Calculated properties

When monoclinic (P21/c) Hf0.5Zr0.5O2 with Tm on 12.5% of the cation sites and compensating vacancies on 3.12% of the O sites (stress-free, one quasi-random Hf14Zr14Tm4O62 cell) is calculated with r²SCAN+rVV10, the effective coordination number of thulium is 6.6, the mean bond length around Tm is 2.256 angstrom, the effective coordination number of hafnium is 6.5, the mean bond length around Hf is 2.118 angstrom, the effective coordination number of zirconium is 6.6 and the mean bond length around Zr is 2.136 angstrom.